First-principles data

Within DFT-HSE06, C4NNa4P3 (Pmm2) is found to have a ρ of 1.634 g cm⁻³, a mean NN distance of 1.868 angstrom, a lattice parameter a of 5.564 angstrom, a lattice constant b of 8.485 angstrom and a unit cell dimension c of 5.317 angstrom.